First-principles data

At the OFR2 level, Pb in Pm-3n (remark: doubtful: the k-mesh, or the interpolation on it, may be too coarse) shows a DOS near EF (about ±0.2 eV) of 0.639 states/eV per atom.
At the WC level, TaRh3 in P63/mmc (lattice parameters set to TaCo3 values) shows a DOS near EF (about ±0.2 eV) of 0.459 states/eV per atom.
According to HISS, Mn2Ir2Co2GaSi in P-4m2 (+1.5% biaxial (001) strain at constant perpendicular cell length) has a DOS near EF (about ±0.2 eV) of 0.350 states/eV per atom, a spin polarization P close to the Fermi level of -15.45 %, a largest local magnetic moment (spin contribution) of 4.102 μ_B, an E_strained − E_unstrained of 6.784 meV atom⁻¹ and an avg. in-plane stress (+ = tension) of 4.976 GPa.
At the DFT-LDA level, YbAu2 in P6/mmm shows a DOS near EF (about ±0.2 eV) of 1.630 states/eV per atom and a mean carrier speed at the Fermi energy of 1.733 10⁵ m/s.